Simulation summary

r2SCAN run on Y2HgTe4 (Pm) finished: D_calc = 5.85 g/cc, decomposition energy (negative if stable) = 85 meV atom⁻¹, cohesive energy (E_coh) = 3.73 eV per atom
r2SCAN run on CaPd2Ge2 (P4/nmm) finished: volume = 19 Å³ per atom
r2SCAN+U run on CsMnCl4 (P4/mbm) finished: volume = 31 Å³ per atom
r2SCAN+rVV10 run on NbOI3 (C2) finished: volume = 31 Å³ per atom
r2SCAN+U run on Fe2OBr4 (C2/m) finished: maximum magnetic moment on an individual atom = 3.51 μ_B, magnetisation μ0M = 0.00 T, energy by which FM order is favored over the best competing order = -197 meV per magnetic atom
r2SCAN run on KCdBi2 (I4/mmm) finished: enthalpy of formation = -0.3 eV per atom
r2SCAN run on ZrCuSi2 (P4/nmm) finished: volume = 15 Å³ per atom
PBE run on Ti6BiSb (F4132) finished: D_calc = 7.00 g/cc, decomposition energy (negative if stable) = -15 meV atom⁻¹, cohesive energy (E_coh) = 4.88 eV per atom, DOS at EF = 1.64 per eV per atom
r2SCAN run on Gd4Cd2As5 (P-3m1) finished: volume = 25 Å³ per atom
r2SCAN linear response run on Fe5HfS8 (R-3m) finished: energy width of the spin-wave dispersion from a linear-response (LR) calculation = 116 meV, Weiss temperature from linear-response exchange parameters = -926 K, mean-field Curie temperature from linear-response theory = 689 K
r2SCAN run on Li15Gd2Cu3 (P4/mmm) finished: net magnetic moment μ = 0.0 μB per atom
PBEsol+DMFT at 600 K with a fixed double counting, paramagnetic run on LuCo3Cu2 (P6/mmm), double counting: fixed, kelvin: 600 finished: DMFT bandgap Eg in the PM phase = 0.0 eV, DMFT mass enhancement = 2.4, DMFT electronic specific heat coefficient per formula unit = 101.3 mJ/(mol K²), largest long-lived local moment of the paramagnet along a single axis from dynamical mean-field theory = 0.8 μ_B, maximum instantaneous local moment along a single axis (DMFT) = 1.57 μ_B
r2SCAN+rVV10 run on LuSeBr (Pmmn) finished: net magnetic moment μ = 0.0 μB per atom
r2SCAN run on NaMnF4 (C2/m) finished: enthalpy of formation = -2.9 eV per atom
r2SCAN run on NaEu2Cl6 (P-3) finished: enthalpy of formation = -2.5 eV per atom
r2SCAN+rVV10 run on Ta7Co4B7Te2 (Cm) (remark: the magnetic order is undecided) finished: net magnetic moment μ = 0.0 μB per atom
PBE run on ErScSb (P4/nmm) (remark: 4f moments left out) finished: maximum magnetic moment on an individual atom = 0.23 μ_B, magnetisation μ0M = 0.04 T, unsigned degree of spin polarisation at EF = 22 %, energy by which FM order is favored over the best competing order = 1 meV per magnetic atom
r2SCAN run on ordered K0.5Na0.5BF4 (R32) finished: r2SCAN electronic dielectric constant = 1.71
PBE run on double perovskite Sr2AlTaO6 (Fm-3m), no spin finished: calculated E_gap = 3.7 eV
r2SCAN+U+V (U and V by linear response) run on Cs2AgHgCl6 (I4/mmm), element: Ag finished: largest magnetic moment on any atom calculated with r2SCAN+U+V = 0.27 μ_B
r2SCAN run on BaNiH3 (Pm-3m) finished: enthalpy of formation = -0.4 eV per atom
r2SCAN+rVV10 run on KLi2BN2 (I4/mmm) finished: D_calc = 2.21 g/cc, decomposition energy (negative if stable) = -39 meV atom⁻¹, cohesive energy (E_coh) = 4.24 eV per atom
PBE run on Lu2Hf2BS3 (P-3m1) finished: bulk modulus K = 120 GPa
r2SCAN+U run on MnSbO2(OH) (Cc) finished: enthalpy of formation = -1.5 eV per atom
HSE06 run on Al2SnO4 (Ama2) finished: calculated E_gap = 4.7 eV
r2SCAN run on Li3La3Zn2Ge4 (P-3m1) finished: net magnetic moment μ = 0.0 μB per atom
r2SCAN run on Fe3Ir (Fm-3m) finished: calculated E_gap = 0.0 eV
r2SCAN run on Li2Mg5Ni3O10 (P-1) finished: enthalpy of formation = -2.2 eV per atom
r2SCAN run on RbTaO2(SeO4) (Aem2) finished: D_calc = 4.80 g/cc, cohesive energy (E_coh) = 5.06 eV per atom
r2SCAN run on Cr3Si-type Mo3Os finished: ratio of the DOS at EF to the average DOS on the emptier side = 1.31, average electronic DOS on the emptier side of EF = 0.70 per eV per atom
r2SCAN run on TiNb2Fe3C (I41/amd) finished: volume = 13 Å³ per atom
r2SCAN+rVV10 run on Y6Co2Bi (Immm) finished: D_calc = 6.10 g/cc, decomposition energy (negative if stable) = 53 meV atom⁻¹, cohesive energy (E_coh) = 4.56 eV per atom, DOS at EF = 0.52 per eV per atom